Calculated properties

ωB97M-V/SMD//B3LYP-D4 predicts that the first transition state in the aqueous oxidation of the Si-Si bond of Si(SiH3)2F-SiH3 (a cluster model of silicon) by H2O2 with HF (3 further explicit waters, etchant at 1 mol/L, its parts already together, multistep oxidation; at this point: Si-O forms and H transfer) has a Si-Si Wiberg bond order (bond to the leaving group) of 0.96, an intrinsic atomic orbital charge on the central Si of 0.56 e, an intrinsic atomic orbital charge on the leaving Si of 0.38 e and a Si-O Wiberg bond order (forming bond) of 0.31.
ωB97M-V/SMD//B3LYP-D4 predicts that the intermediate in the aqueous oxidation of the Si-Si bond of SiHF-Si on an edge of a ten-atom cage cut from silicon and capped with H, as on a (100) face (a cluster model of silicon) by peracetic acid with HF (3 further explicit waters, etchant at 1 mol/L, its parts already together, multistep oxidation; at this point: adduct) has a Si-Si Wiberg bond order (bond to the leaving group) of 0.90, an intrinsic atomic orbital charge on the central Si of 0.77 e, an intrinsic atomic orbital charge on the leaving Si of -0.01 e and a Si-O Wiberg bond order (new bond) of 0.43.
ωB97M-V/SMD//B3LYP-D4 gives the second transition state in the aqueous cleavage of the Si-Si bond of SiF3-SiH2CH3 (a cluster model of carbon-doped silicon) by water (3 further explicit waters, in pure water, associative path; at this point: Si-O forms) a Si-Si Wiberg bond order (bond to the leaving group) of 0.90, an intrinsic atomic orbital charge on the central Si of 1.61 e, an intrinsic atomic orbital charge on the leaving Si of 0.56 e and a Si-O Wiberg bond order (forming bond) of 0.11.
ωB97M-V/SMD//B3LYP-D4 predicts that the third transition state in the aqueous oxidation of the Si-Si bond of SiF3-SiH2PH2 (a cluster model of phosphorus-doped silicon) by H2O2 (3 further explicit waters, etchant at 1 mol/L, multistep oxidation; at this point: Si-O forms, Si-Si breaks, O-O breaks and H transfer) has a Si-Si Wiberg bond order (bond to the leaving group) of 0.64, an intrinsic atomic orbital charge on the central Si of 1.77 e and an intrinsic atomic orbital charge on the leaving Si of 0.29 e.
ωB97M-V/SMD//B3LYP-D4 predicts that aqueous Si(OH)3-Si(GeH3)3 (before any attack on the bond shown by the dash) has a Si-Si Wiberg bond order (bond to the leaving group) of 0.88, an intrinsic atomic orbital charge on the central Si of 1.58 e, an intrinsic atomic orbital charge on the leaving Si of -0.16 e, a HOMO energy of -9.488 eV and a LUMO energy (may be a diffuse state) of 0.775 eV.
ωB97M-V/SMD//B3LYP-D4 predicts that the first transition state in the aqueous cleavage of the Si-Si bond of SiF3-SiF3 (a cluster model of silicon) by HF (3 further explicit waters, etchant at 1 mol/L, associative path; at this point: Si-F forms and H transfer) has a Si-Si Wiberg bond order (bond to the leaving group) of 0.84, an intrinsic atomic orbital charge on the central Si of 1.62 e, an intrinsic atomic orbital charge on the leaving Si of 1.61 e and a Si-F Wiberg bond order (forming bond) of 0.15.
ωB97M-V/SMD//B3LYP-D4 gives the transition state in the aqueous cleavage of the Si-Si bond of SiH(SiH3)2-SiH3 (a cluster model of silicon) by HF (no further explicit waters, etchant at 1 mol/L, direct path with no adduct; at this point: Si-F forms, Si-Si breaks and H transfer) a Si-Si Wiberg bond order (bond to the leaving group) of 0.40, an intrinsic atomic orbital charge on the central Si of 0.29 e, an intrinsic atomic orbital charge on the leaving Si of 0.63 e and a Si-F Wiberg bond order (forming bond) of 0.08.
ωB97M-V/SMD//B3LYP-D4 gives the intermediate in the aqueous oxidation of the Si-Si bond of SiHF2-SiH3 (a cluster model of silicon) by H2O2 with HCl (3 further explicit waters, etchant at 1 mol/L, its parts already together, multistep oxidation; at this point: adduct) a Si-Si Wiberg bond order (bond to the leaving group) of 0.90, an intrinsic atomic orbital charge on the central Si of 1.31 e, an intrinsic atomic orbital charge on the leaving Si of 0.30 e and a Si-O Wiberg bond order (new bond) of 0.45.
ωB97M-V/SMD//B3LYP-D4 gives intermediate 1 in the cleavage of the Si-Si bond of SiF3-SiH2OH, a cluster model of silicon, by F⁻ in water (3 further explicit waters, etchant at 1 mol/L, associative path; at this point: adduct) a Si-Si Wiberg bond order (bond to the leaving group) of 0.86, an intrinsic atomic orbital charge on the central Si of 1.64 e and an intrinsic atomic orbital charge on the leaving Si of 0.74 e.
ωB97M-V/SMD//B3LYP-D4 gives the third transition state in the aqueous cleavage of the Si-Si bond of SiF2-Si on an edge of a ten-atom cage cut from silicon and capped with H, as on a (100) face (a cluster model of silicon) by water (helped by NH3) (3 further explicit waters, etchant at 1 mol/L, associative path; at this point: Si-Si breaks) a Si-Si Wiberg bond order (bond to the leaving group) of 0.10, an intrinsic atomic orbital charge on the central Si of 1.62 e and an intrinsic atomic orbital charge on the leaving Si of -0.42 e.
ωB97M-V/SMD//B3LYP-D4 gives the first transition state in the aqueous cleavage of the Si-Si bond of SiH(OSiH3)(SiH3)-SiH3 (a cluster model of silicon's native oxide) by water (helped by NH3) (3 further explicit waters, etchant at 1 mol/L, associative path; at this point: Si-O forms and H transfer) a Si-Si Wiberg bond order (bond to the leaving group) of 0.96, an intrinsic atomic orbital charge on the central Si of 0.68 e, an intrinsic atomic orbital charge on the leaving Si of 0.36 e and a Si-O Wiberg bond order (forming bond) of 0.16.
ωB97M-V/SMD//B3LYP-D4 gives the earliest first-order saddle point in the aqueous hydrolysis of the Si-Si linkage of SiF3-SiH2OH, a cluster representing silicon (3 further explicit waters, in pure water, associative path; at this point: Si-O forms and H transfer) a Si-Si Wiberg bond order (bond to the leaving group) of 0.86, an intrinsic atomic orbital charge on the central Si of 1.61 e, an intrinsic atomic orbital charge on the leaving Si of 0.77 e and a Si-O Wiberg bond order (forming bond) of 0.45.
ωB97M-V/SMD//B3LYP-D4 gives the second intermediate in the aqueous oxidation of the Si-Si bond of SiH2(SiH3)-SiH3 (a cluster model of silicon) by HO2⁻ (no further explicit waters, etchant at 1 mol/L, multistep oxidation; at this point: adduct) a Si-Si Wiberg bond order (bond to the leaving group) of 0.96, an intrinsic atomic orbital charge on the central Si of 0.42 e, an intrinsic atomic orbital charge on the leaving Si of 0.33 e and a Si-O Wiberg bond order (new bond) of 0.38.
ωB97M-V/SMD//B3LYP-D4 gives the intermediate in the aqueous oxidation of the Si-Si bond of SiH(OH)-Si on an edge of a ten-atom cage cut from silicon and capped with H, as on a (100) face (a cluster model of silicon) by H2O2 with HCl (3 further explicit waters, etchant at 1 mol/L, its parts already together, multistep oxidation; at this point: adduct) a Si-Si Wiberg bond order (bond to the leaving group) of 0.94, an intrinsic atomic orbital charge on the central Si of 0.65 e and an intrinsic atomic orbital charge on the leaving Si of 0.02 e.
ωB97M-V/SMD//B3LYP-D4 predicts that the first saddle point on the aqueous pathway for Si-Si bond cleavage in Si(OH)3-SiF3 (Si cluster model) by HF (3 further explicit waters, etchant at 1 mol/L, associative path; at this point: Si-F forms and 2 H transfers) has a Si-Si Wiberg bond order (bond to the leaving group) of 0.81, an intrinsic atomic orbital charge on the central Si of 1.51 e, an intrinsic atomic orbital charge on the leaving Si of 1.57 e and a Si-F Wiberg bond order (forming bond) of 0.23.
ωB97M-V/SMD//B3LYP-D4 gives the second transition state in the aqueous cleavage of the Si-Si bond of SiH(OSiH3)2-SiH3 (a cluster model of silicon's native oxide) by F⁻ with NH4⁺ (3 further explicit waters, etchant at 1 mol/L, its parts already together, associative path; at this point: Si-Si breaks) a Si-Si Wiberg bond order (bond to the leaving group) of 0.35, an intrinsic atomic orbital charge on the central Si of 1.59 e and an intrinsic atomic orbital charge on the leaving Si of -0.19 e.
ωB97M-V/SMD//B3LYP-D4 predicts that the first transition state in the aqueous cleavage of the Si-Si bond of Si(OH)3-SiH2CH3 (a cluster model of carbon-doped silicon) by HF2⁻ (3 further explicit waters, etchant at 1 mol/L, associative path; at this point: Si-F forms and H transfer) has a Si-Si Wiberg bond order (bond to the leaving group) of 0.90, an intrinsic atomic orbital charge on the central Si of 1.51 e, an intrinsic atomic orbital charge on the leaving Si of 0.57 e and a Si-F Wiberg bond order (forming bond) of 0.16.
ωB97M-V/SMD//B3LYP-D4 gives the fourth transition state in the aqueous cleavage of the Si-Si bond of SiH(NH2)2-SiH3 (a cluster model of silicon-rich nitride) by HF (3 further explicit waters, etchant at 1 mol/L, associative path; at this point: Si-Si breaks) a Si-Si Wiberg bond order (bond to the leaving group) of 0.20, an intrinsic atomic orbital charge on the central Si of 1.58 e and an intrinsic atomic orbital charge on the leaving Si of -0.28 e.